DFT results

formula; space group; method; cell volume per atom [A^3/atom]
HgBi2F8; C2/m, no. 12; DFT-PBEsol; 14
TaZrC2; P63/mmc, no. 194; DFT-r2SCAN; 12
KPtPb; P213; DFT-r2SCAN; 33
VCr2LiO6; R3, no. 146; DFT-r2SCAN; 10
CsV3Sn3Sb2; P3m1; DFT-PBEsol; 27
NaSi2O5H; P1, no. 1; DFT-r2SCAN; 13
HfNpC2; Fm-3m, no. 225; r2SCAN+rVV10; 12
SnEu2CaS4; Cmmm, no. 65; DFT-r2SCAN; 25